DFT results

At the GFN1-xTB (tight binding) level, Al4SbPAs2 (Pm) shows a largest normal-mode wavenumber at the simulation cell's Brillouin-zone center of 413.1 cm^-1.
At the HSE06 level, a selenium-for-iodine substitution (site 3 of 6) in 6H-PbI2 (1 out of 24) shows a computed largest eigenvalue gap in the neighborhood of the Fermi level of 2.545 eV, a computed energy gap between occupied and unoccupied states of 0.104 eV, a total magnetic moment per cell of 1 μ_B and a largest atomic spin magnetic moment of 0.271 μ_B. Measurements on undoped PbI2 (P-3m1) find a band gap of 2.4 eV.
At the PBE level, ordered AgBr0.75Cl0.25 (Pm-3m) shows a length of lattice vector a of 5.789 Å.
At the PBEsol level, neutral copper on the zirconium site in Cu4AgZr (F-43m) (supercell of 24 atoms) shows a DOS within ~0.4 eV of E_F of 0.476 states/eV per atom.
According to PBE, a (11-20)-oriented ZnK4CSe surface (R3m) (5.5 Å thick film) has an E_surf of 0.18 J/m².
According to MACE-MPA-0 (machine-learned potential), the (100) surface of Sr2HfSnO6 (I4/m) (5.8 Å film) has an E_surf of 1.03 J/m².
According to r2SCAN, a mercury-for-gold substitution (next to 12 Cu) in Cu5Au2Pd (P4/mmm) (25% Hg doping) has a DOS within ~0.4 eV of E_F of 0.260 states/eV per atom.
According to PBE, a neutral Nb-on-Ti antisite in HfTiNbN3 (I4mm) (30-atom cell) has a DOS within ~0.4 eV of E_F of 0.353 states/eV per atom.
At the PBE0@PBE level, Si2GeN4 (P21/m) shows a computed largest eigenvalue gap in the neighborhood of the Fermi level of 6.139 eV and a computed energy gap between occupied and unoccupied states of 6.139 eV.
At the PBE+D3 level, a (001)-oriented CdSb-type ZnAs surface (11.5 Å thick film) shows an E_vac − E_VBM of 4.69 eV.
At the revPBE level, NbVC2 (C2/m) shows a DOS within ~0.4 eV of E_F of 0.460 states/eV per atom.
At the HSE06@PBE level, t-ZrO2 shows a computed largest eigenvalue gap in the neighborhood of the Fermi level of 6.109 eV and a computed energy gap between occupied and unoccupied states of 6.109 eV. In the lab, ZrO2 (P42/nmc) shows a band gap of 5.8 eV (tetragonal).
At the PET-OMat-S (machine-learned potential) level, Fe3NiAs8 (P2/m) shows a formation enthalpy of -0.25 eV/atom.
According to PBEsol, the neutral carbon self-interstitial in Zr3HfCN3 (R3m) (32-atom cell, μ_i = μ_i(pure element)) has a ΔE_f of 4.15 eV.
According to PBEsol, a ruthenium-for-cobalt substitution in Cu2Co (Fm-3m) (12.5% Ru doping) has a DOS within ~0.4 eV of E_F of 1.270 states/eV per atom and a spin polarisation in the vicinity of the Fermi level of -67.65 %.
At the PBEsol level, a slab model of the (111) surface of Cd3Ca (around 13 angstroms thick, outermost calcium swapped out for bismuth) shows a work function Φ of 3.89 eV.
According to PBEsol, alpha-Sn (Fd-3m) has a length of lattice vector a of 6.523 Å, a ρ_calc of 5.683 g/cm^3, a mean nearest-neighbour distance of 2.824 Å and a smallest separation between two non-hydrogen atoms of 2.824 Å. In the lab, it shows a = 6.491 Å (α, diamond, 298 K) and a density of 5.75 g/cm³ (grey tin, 293 K).
According to vdW-DF, a sheet of WMoO6 (Pm) (1 layer) (remark: doubtful) has an E_vac − E_VBM of 8.14 eV.
According to PET-OMat-S (machine-learned potential), a (110)-oriented TiMo surface (Pm-3m) (8.8 Å thick film) has an E_surf of 1.90 J/m².
At the MACE-MPA-0 (machine-learned potential) level, ordered Li2Se0.75S0.25 (Pm-3m) shows a B_0 of 34 GPa.
According to revPBE, a 2D slab of ordered GeTe0.625Se0.375 has a directional harmonic mean hole mass ⟨1/m_h*⟩⁻¹ of 0.196 m₀.
According to r2SCAN, SnGe2SiO8 (Pmmm) has an effective mass of electrons of 0.25 m₀.
At the PW91 level, a slab model of the (111) surface of Cu3Au (~11 Å thick) shows a DOS within ~0.2 eV of E_F of 0.365 states/eV per atom.
At the r2SCAN level, a (11-20)-oriented Sn2Mg2As3 surface (R3m) (8.1 Å thick film) shows an E_vac − E_VBM of 4.67 eV.
According to PET-MAD-S 1.6 (machine-learned potential), Zr substituting for Hf (site 2 of 4) in Hf4TiC2N3 (Cm) (1 in 12) has a substitution energy E_sub of 0.12 eV.
At the PBEsol level, the (11-20) surface of Cd2HgSeTe2 (P3m1) (4.5 Å film) shows a mean nearest-neighbour distance of 2.662 Å, a slab thickness between the outermost nuclei of 2.947 Å and a closest atom–atom distance of 2.567 Å.
According to LDA, a 2D slab of 2H-VS2 (3 layers thick) has a net magnetization of 0.22 μ_B/atom.
According to PBEsol, a (110)-oriented VN surface (F-43m) (10.8 Å thick film) (remark: doubtful: it includes the strain energy of another functional's geometry) has an E_surf of 1.70 J/m².
At the PBE0@PBE level, a (001)-oriented B1 LiH surface (16.1 Å thick film) shows an EA of 1.17 eV.
According to PBEsol, a (001)-oriented MnAs surface (Pnma) (11.9 Å thick film) has a DOS within ~0.2 eV of E_F of 0.664 states/eV per atom, a spin polarisation in the vicinity of the Fermi level of -29.38 % and a largest atomic spin magnetic moment of 2.689 μ_B.
At the r2SCAN level, TiTaW2 (Cmm2) shows a DOS within ~0.2 eV of E_F of 1.034 states/eV per atom and an average Fermi velocity of 3.846 10⁵ m/s.
At the PBE level, a neutral magnesium vacancy in ordered Mg0.5Zn0.5O (R3m) (supercell of 28 atoms) shows an avg. 1NN radial relaxation around the defect (+ outward, − inward) of 0.244 Å and a largest host-atom relaxation distance of 0.252 Å.